Computed values

[band alignment (HSE06, as a correction to r²SCAN+rVV10)] (11-1) RuDySr2O6 surface in C2/m (remark: from the mean of two faces 1.0 eV apart; about 1.5 eV less on a face of like energy; 4f levels left out): E_CBM − E_CBM(InP) for the most stable facet in HSE06 = 1.36 eV
[band alignment (HSE06, as a correction to r²SCAN+rVV10)] LaCoN3 in C2/m, (001) surface (remark: about 1.4 eV more on a face of like energy): E_CBM − E_CBM(InP) for the most stable facet in HSE06 = 0.58 eV